Calculated properties

[HSE06] orthorhombic BiMnO3, (001)-oriented surface, thickness t = 8.1 Å: largest spin moment on one atom = 3.494 μB
[r2SCAN] orthorhombic Ga2MnWO8 (No. 65): largest spin moment on one atom = 2.602 μB
[HSE06+D3] orthorhombic VOF2 (No. 44), sheet, 2-layer stack: largest spin moment on one atom = 1.078 μB
[LDA] tetragonal HfFe4Ge6 (No. 121), (100)-oriented surface, thickness t = 9.1 Å: largest spin moment on one atom = 2.152 μB
[LDA] triclinic Sc2In10CN11 (No. 1): largest spin moment on one atom = 0.380 μB
[HSE06] rhombohedral NpO2F2 (No. 166): largest spin moment on one atom = 1.119 μB
[TASK] tetragonal Li4NpO5 (No. 87): largest spin moment on one atom = 1.382 μB
[r2SCAN] Rb2MnCl4 (I4/mmm): largest spin moment on one atom = 4.513 μB; vs measured: ordered moment = 4.4 μB (tetragonal, for Mn, 4.2 K)
[r2SCAN] T′-phase La2CuO4, Re_Cu, 1-in-5 replacement (remark: doubtful): largest spin moment on one atom = 0.455 μB
[BEEF-vdW] monoclinic BaCuCrTe3 (No. 11): largest spin moment on one atom = 3.176 μB
[r2SCAN+D3(BJ)] monoclinic SrBi2O4 (No. 12), Rh_Bi (site 2 of 2), 1-in-8 replacement (remark: doubtful): largest spin moment on one atom = 1.071 μB
[LDA] rhombohedral PtCoO2 (No. 166), Re_Co, 1-in-7 replacement: largest spin moment on one atom = 1.446 μB